Calculated properties

[SevenNet-l3i5+D3(BJ) (machine-learned potential)] scandium tantalate [P-4m2]: volume = 10.5 Å^3/atom